First-principles data

| compound | space group | case | theory | remark | result |
|---|---|---|---|---|---|
| reaction of adsorbed cyclo[CCCH2CH2CCCH2CH] with adsorbed O to adsorbed cyclo[CCCH2CH2CCCHCH] and OH on Ir(100) | - | - | harmonic transition-state theory on optB88-vdW//rev-vdW-DF2 | the same calculation in rev-vdW-DF2 missed its lab check on barriers | log₁₀(k1/s⁻¹), forward step, per site with θ = 1 for each adsorbed reactant, T = 200 °C 3.8; log₁₀(k1/s⁻¹), forward step, per site with θ = 1 for each adsorbed reactant, T = 300 °C 5.5; log₁₀(k1/s⁻¹), forward step, per site with θ = 1 for each adsorbed reactant, T = 400 °C 6.6; base-10 logarithm of the per-site reverse rate constant in s⁻¹ at 300 °C and unit coverages 4.1 |
| cubic InP | #216 | P-on-In antisite next to a P-on-In antisite, charge +2, atom: P with 4 P at 2.22 to 2.67 Å, part of the defect | r2SCAN meta-GGA | - | net Bader charge on P in the ground state 0.06 e; change in P Bader charge relative to the perfect crystal 0.88 e |
| NaCl-type AlN with 4.17% Be and 4.17% Si substitution on the cation sublattice | - | unstressed, disorder represented by a single Al44Be2Si2N48 quasirandom cell | HSE06 on r²SCAN+rVV10 geometries | the same calculation in r2SCAN+rVV10 missed its lab check | relative energy with respect to the wurtzite phase 340.5 meV per formula unit |
| adsorbate-free Cu(111) | - | Sb atom (bonded to 3 Cu of the surface) of reacted SbBr3 (split into Sb (on Cu) and 3 × Br (on Cu)), coverage = 1.14/nm2 | r²SCAN on r²SCAN+rVV10 geometries | other products may be lower | net Bader charge of the antimony atom in the ground state 0.11 e; q_Bader(Sb) with the core hole (hole charge included) -0.17 e; extra electrons in the adsorbate's Bader volumes with the core hole relative to the ground state (overestimate of charge transfer) 1.28 |
| Ta(CH3)2(NH)Cl2(ads) → Ta(CH3)2NCl2(ads) + H(ads) on ε-TaN(10-11) (N termination) | - | - | optB88-vdW//rev-vdW-DF2 | the same calculation in rev-vdW-DF2 missed its lab check; the barrier may be far too high, as the path may not begin at the reactant's lowest pose | reaction barrier measured from the adsorbed reactant 0.95 eV |
| hydroxylated wurtzite ZnO(10-10), with 3.0 terminal OH, 3.0 bridging OH and 3.0 H2O per nm² | - | N atom (in C4H13N2Si; bonded to 2 C and Si) of the adsorbed product of the step O-H* + SiH(NMe2)3 → O-SiH(NMe2)2* + HNMe2, coverage 0.75 per nm² | r²SCAN+rVV10 | the product may have lower forms | N–C bond length 1.45 Å; N–Si bond length 1.71 Å; Δz above the uppermost heavy atom of the adsorbate-free surface 2.0 Å |
| AlP (F-43m) with Cd on 3.12% of the Al sites (7.6×10²⁰ cm⁻³) | - | periodic array of neutral dopants, at the undoped r2SCAN lattice, no spin-orbit coupling | r2SCAN meta-GGA | not checked against measurements | energy of the lowest VBM-derived level in the doped crystal relative to the undoped VBM -0.354 eV; spectral weight carried by the lowest component of the split valence band maximum 21 %; energy of the second-lowest VBM-derived level in the doped crystal relative to the undoped VBM 0.164 eV; SW of the 2nd-lowest VBM sublevel 76 % |
| amorphous oxide with a metal composition of In:Ga:Zn = 2:3:1 | - | O atom (bonded to 1 In and 2 Ga at 1.90 to 2.14 Å), defect-free quenched configuration #4 | r2SCAN meta-GGA | such values missed their lab check; a learned potential made the glass | ¹⁷O NMR quadrupolar coupling parameter C_Q 5.66 MHz; EFG tensor asymmetry 0.20 |
| adsorbate-free Ta(110) | - | Cl atom (bonded to 3 Ta of the surface; one of 2 alike) of reacted Cl2 (split into 2 × Cl (on Ta)), coverage = 0.81/nm2 | r²SCAN on r²SCAN+rVV10 geometries | other products may be lower | net Bader charge of the chlorine atom in the ground state -0.72 e; q_Bader(Cl) with the core hole (hole charge included) -0.17 e; extra electrons in the adsorbate's Bader volumes with the core hole relative to the ground state (overestimate of charge transfer) 0.46 |
| a-In-Ga-O (cation ratio In:Ga = 1:1) | - | O atom (bonded to 1 In and 2 Ga; 3.99 Å from the defect) at an O vacancy with one H 3.7 Å away (charge -1; as H on metal; the missing O was bonded to 1 In and 2 Ga; the metals nearest to the vacant site are In at 1.5 Å, In at 2.0 Å, In at 2.4 Å, In at 3.3 Å and Ga at 3.3 Å) | LAK on r²SCAN geometries | such values missed their lab check; a learned potential made the glass; it may ionize in a larger cell; metals trap two of the electrons, and in HSE06 such forms are almost never as stable as charge +1 | ¹⁷O NMR quadrupolar coupling parameter C_Q 3.36 MHz |
| Rh(EtCp)(chd) adsorbed on Rh(111) precovered with 5.7 NH per nm² | - | 1.57 nm² cell, chd: 1,3-cyclohexadiene | optB88-vdW//rev-vdW-DF2 | the same calculation in rev-vdW-DF2 missed its lab check on clean surfaces | chemisorption or physisorption energy (negative if bound) -1.22 eV |
| one Ar atom on free-standing monolayer 1H-MoS2 with two S vacancies, one in each face and as close as they can be | - | - | r²SCAN+rVV10 | bonds of the sheet break open; new bonds form within the sheet | change in zero-point energy on going from the free gas to the transition state for passing through 0.034 eV |
| ZB GaAs | - | N on the As site next to a Ga-on-As antisite, charge -1, Cs symmetry, local vibrational mode: the 3rd highest of 3 | RPBE at r²SCAN's lattice | the cell may be too small | harmonic vibrational frequency (64-site supercell, single k-point) 425 cm^-1 |
| anatase cell of 16 TiO2 units in which neodymium replaces 2 of the titanium atoms and 1 oxygen atom is missing | - | space group P1, fully optimized lattice, most stable atomic arrangement found, axes referred to ideal anatase with a ≤ b | r²SCAN+rVV10 | this method missed its lab check; the anatase cell is partly reconstructed; functionals give different space groups; the cell is polar, so this may be a frozen ferroelectric's response | b-axis soft-mode frequency 261 cm^-1; relative contribution of the soft mode to the lattice dielectric constant along b 0.29; proportion of the ionic dielectric response along c arising from the soft phonon 0.13 |
| cubic GaP | - | P interstitial, overall spin moment 0 μB when the defect charge is +1, 1 μB when it is 0, metastable arrangement when it is +1 | DD-r²SCAN | such values missed their lab check | Franck–Condon shift dFC in charge state +1, from the geometry of charge state 0 0.24 eV; Huang–Rhys factor in charge state +1, starting from the geometry of charge state 0 25; effective phonon frequency ħΩ for charge state +1 in the +1/0 configuration coordinate diagram 9 meV; Franck–Condon shift dFC in charge state 0, from the geometry of charge state +1 0.25 eV; Huang–Rhys factor in charge state 0, starting from the geometry of charge state +1 18; effective phonon frequency ħΩ for charge state 0 in the +1/0 configuration coordinate diagram 13 meV |
| zinc blende SiGe | #216 | Ge vacancy next to P on the Ge site, alloy with ordered site occupancy, spin-only moment 0 μ_B at charge state +1, 1 μ_B at charge state 0, higher-energy metastable configuration at charge state 0 | HISS | the same atoms are lower as another defect; such values missed their lab check | vertical optical emission energy, conduction band to defect, charge +1 before capture 0.89 eV; vertical electron photoionization energy of the defect in charge state 0 1.29 eV; Eem^vert (h⁺ capture, initial q = 0) 0.06 eV; vertical hole photoionization energy of the defect in charge state +1 0.46 eV |